Simulation summary

formula & symmetry & case & method & result \\
\hline
(110) monoclinic BaAg3Sb2 surface & C2/m & film thickness 4.4 Å & HISS & ionization potential (IP) 3.5 eV \\
tetragonal Au4Zn3In & P4/mmm & - & DFT (LDA) & average DOS within approximately ±0.4 eV of the Fermi level 0.246 states/eV per atom \\